At the DFT (r2SCAN) level, a neutral Ba_i center in Ba2S (P4/nmm, no. 129) (24-atom host supercell) shows a largest atomic shift in the host crystal of 0.162 angstrom.